## MoAl2 [I41/amd]
PET-OMAD-S (machine-learned potential) results
heat of formation: -0.16 eV per atom

## Cd4SSeTe2 [Cm]
PET-MAD-S 1.6 (machine-learned potential) results
heat of formation: -0.65 eV per atom

## Fe2CoNi [Pmmm]
LDA results
remark: doubtful: it includes the strain energy of another functional's geometry
heat of formation: 0.03 eV per atom

## PbCdSSe [R3m]
PBEsol results
heat of formation: -0.52 eV per atom